Computed values

Q: What does r²SCAN give for SnGeTeS₃ in P1?
A: The orientationally averaged effective hole mass (harmonic average) is 0.950 m_e and the E_mix (ref. SnGeS₄ and SnGeTe₄, both I-4) is 14.62 meV per atom.

Task: estimate the r2SCAN+D3(BJ) result for InSbSeTe₂ in R-3m.
Answer: orientationally averaged effective hole mass (harmonic average) 0.392 m_e

Q: What does PBEsol give for KRbTiBrCl₅ in Imm2 (remark: doubtful)?
A: The orientationally averaged effective hole mass (harmonic average) is 1.121 m_e.

Task: estimate the PBEsol result for ZrMoWO8 in Cm (remark: doubtful).
Answer: orientationally averaged effective hole mass (harmonic average) 1.967 m_e

Q: What does PBEsol give for CaSiO₃ in Cmcm?
A: The orientationally averaged effective hole mass (harmonic average) is 1.096 m_e, the Voigt–Reuss–Hill shear modulus is 142.5 GPa, the E_VRH is 346.0 GPa, the Poisson's ratio (Voigt–Reuss–Hill average) is 0.214, the speed of sound (longitudinal, polycrystalline) is 9.727 km s⁻¹ and the transverse wave speed cT in a polycrystalline solid is 5.868 km s⁻¹.
Measurements on CaSiO3 (wollastonite, P-1) find a longitudinal speed of sound of 7.48 km/s and a transverse speed of sound of 4.26 km/s.

Q: What does r²SCAN give for Ba₄C₂N₄Br₂ICl in P1 (remark: doubtful)?
A: The orientationally averaged effective hole mass (harmonic average) is 3.475 m_e.

Q: What does PBEsol give for KICl₂ in P6₃/mmc?
A: The orientationally averaged effective hole mass (harmonic average) is 1.807 m_e, the elastic stiffness constant C11 is 11.30 GPa, the elastic stiffness constant C12 is 7.52 GPa, the elastic stiffness constant C13 is 10.75 GPa and the elastic stiffness constant C33 is 25.27 GPa.

Q: What does TM give for Sn₂PbP₂Se₆ in P-3 (remark: doubtful: the cell isn't fully relaxed)?
A: The orientationally averaged effective hole mass (harmonic average) is 0.222 m_e and the E_mix (ref. Sn₃P₂Se₆ and Pb₃P₂Se₆, both P-3) is 7.200 meV per atom.

Q: What does PBEsol give for Li₂BaSiTe₄ in I-42m?
A: The orientationally averaged effective hole mass (harmonic average) is 0.465 m_e, the Voigt–Reuss–Hill shear modulus is 14.22 GPa, the E_VRH is 36.61 GPa, the elastic stiffness constant C11 is 52.48 GPa and the elastic stiffness constant C12 is 25.50 GPa.

Q: What does N12 give for Cs₂Au₄AsP in Amm2 (remark: doubtful)?
A: The orientationally averaged effective hole mass (harmonic average) is 0.177 m_e.

Q: What does mBJ give for InGa₂Al₃Sb₂P₄ in P1?
A: The orientationally averaged effective hole mass (harmonic average) is 0.388 m_e.

Task: estimate the r²SCAN result for Cs₂AgAuF₆ in I4/mmm.
Answer: orientationally averaged effective hole mass (harmonic average) 1.065 m_e

Task: estimate the rSCAN result for Be₂Si₂AsP₃ in Pm (remark: doubtful: the gap is so narrow that the bands may be inverted).
Answer: orientationally averaged effective hole mass (harmonic average) 0.417 m_e

Q: What does MS-B86bl give for GaSiO3 in P-31m?
A: The orientationally averaged effective hole mass (harmonic average) is 0.589 m_e.

Q: What does LDA give for Cs2KRbTe6 in Cm?
A: The orientationally averaged effective hole mass (harmonic average) is 1.132 m_e.

Task: estimate the PBEsol result for K2Na2HgAs2 in R-3m.
Answer: orientationally averaged effective hole mass (harmonic average) 1.084 m_e, Voigt–Reuss–Hill shear modulus 5.72 GPa, E_VRH 15.53 GPa, elastic stiffness constant C11 30.50 GPa and elastic stiffness constant C12 9.45 GPa